First-principles data

formula, symmetry, functional, electron-phonon coupling λ
Ru2BeSi, Fm-3m, linear response in PBEsol, 0.42
CdAu2La2, "P4/mbm, no. 127", linear response in PBEsol, 0.53
PdTl2, I4/mcm, linear response in PBEsol, 0.55
Bi2CuZr6, "P-62m, no. 189", linear response in PBEsol, 0.37
Nb3Te, "Pm-3n, no. 223", linear response in r²SCAN, 0.62
Ru2KAs2, "I4/mmm, no. 139", linear response in PBEsol, 0.26
MoHf2B2, "Cmmm, no. 65", linear response in PBEsol, 0.41
BeTiB, "P-6m2, no. 187", linear response in PBEsol, 0.33
MoAs, "P-6m2, no. 187", linear response in PBEsol, 0.26
ThLa4, "R-3m, no. 166", linear response in PBEsol, 1.87
NaLaCu2Sb2, P-6m2, linear response in PBEsol, 0.25
La2YGa2, P4/mbm, linear response in PBEsol, 0.71
rutile-type IrO2, -, linear response in PBEsol, 0.16
SnPbTlTe3, "P3m1, no. 156", linear response in PBEsol, 0.94
BeNbSi, "P-6m2, no. 187", linear response in PBEsol, 0.40
Pd4H3, R-3m, linear response in PBEsol, 0.47
ordered CuSe0.5S0.5, "P-4m2, no. 115", linear response in PBEsol, 0.61
SnRh3, "Pm-3m, no. 221", linear response in PBEsol, 0.55
PdHf2H2, "I4/mmm, no. 139", linear response in PBEsol, 0.85
Rh4ThSi6, "P-6m2, no. 187", linear response in PBEsol, 0.69
ReMo, "Pm-3m, no. 221", linear response in PBEsol, 1.67
1T-IrTe2, -, linear response in r²SCAN, 0.92
YCaH4, "P4/mmm, no. 123", linear response in PBEsol, 0.24
AlTc2, "I4/mmm, no. 139", linear response in PBEsol, 0.34
Cu3Au-type ZnPt3, -, linear response in r²SCAN, 0.55
PtBaSb, "P-6m2, no. 187", linear response in PBEsol, 0.83
RhScGeH, "P4/nmm, no. 129", linear response in PBEsol, 0.47
β-brass (ZnCu), "Pm-3m, no. 221", linear response in PBEsol, 0.31
GaCuPt2, "P4/mmm, no. 123", linear response in PBEsol, 0.16
Pb2BaRa, "Amm2, no. 38", linear response in PBEsol, 0.23
BiPd4As3, "Imm2, no. 44", linear response in PBEsol, 0.48
Zn2La, "Imma, no. 74", linear response in PBEsol, 0.81